## Hf2Co2Au [P4/mbm], (101) surface, 10.2 Å film
PBEsol results
E_surf: 2.15 J m-2

## Pd₅Sn [#67], (110) slab, 6.8 Å thick film
PBEsol results
E_surf: 1.49 J m-2

## CsTlO₂ [#166], (11-20) slab, 5.3 Å thick film
PBEsol results
E_surf: 0.33 J m-2

## BaFe₂H₆ [#191], (10-11) slab, 9.2 Å thick film
r²SCAN results
E_surf: 0.65 J m-2

## MnAu₂Ag [#119], (100) slab, 6.0 Å thick film
PBEsol results
E_surf: 1.38 J m-2

## ordered Mg₀.₅Cd₀.₅O [#59], (010) slab, 4.5 Å thick film
MACE-MPA-0 (machine-learned potential) results
E_surf: 0.59 J m-2

## B2PSb [R3m], (11-20) surface, 8.6 Å film
PET-OMat-S (machine-learned potential) results
E_surf: 1.01 J m-2

## In₂Te [#63], (100) slab, 4.3 Å thick film
MACE-MPA-0 (machine-learned potential) results
E_surf: 0.23 J m-2

## HfPd₅In₄ [#123], (110) slab, 9.4 Å thick film
HSE06 results
remark: doubtful: it includes the strain energy of another functional's geometry
E_surf: 0.99 J m-2

## strontium stannate (SrSnO₃) [#167], (11-20) slab, 8.6 Å thick film
HSE06 results
E_surf: 1.24 J m-2

## Nb5V [C2/m], (010) surface, 13.6 Å film
PET-MAD-S 1.6 (machine-learned potential) results
E_surf: 2.13 J m-2

## NaCuBrI [#156], (11-20) slab, 6.5 Å thick film
HISS results
remark: doubtful: it includes the strain energy of another functional's geometry
E_surf: 0.11 J m-2

## BaAgI₃ [#12], (001) slab, 10.2 Å thick film
MACE-MPA-0 (machine-learned potential) results
E_surf: 0.08 J m-2

## CoCuAl₅ [#160], (11-20) slab, 5.6 Å thick film
optPBE-vdW results
remark: doubtful: it includes the strain energy of another functional's geometry
E_surf: 1.22 J m-2

## VCr [Imma], (110) surface, 7.0 Å film
LDA results
remark: doubtful: it includes the strain energy of another functional's geometry
E_surf: 3.75 J m-2

## TiTa2NbC4 [I-4m2], (100) surface, 11.0 Å film
PET-OMat-S (machine-learned potential) results
E_surf: 1.27 J m-2